HISS predicts that an O vacancy in the near-interface region of SiO2 on strained Si0.75Ge0.25(110) (matched to Si) (distance to interface 1 = 2.4 Å, in a-SiO2, Si coordination number 2) (remark: one site in one model; one charge is only metastable; the same calculation in HSE06 missed its lab check) has a +1/0 CTL relative to the Si0.75Ge0.25 VBM of -2.41 eV.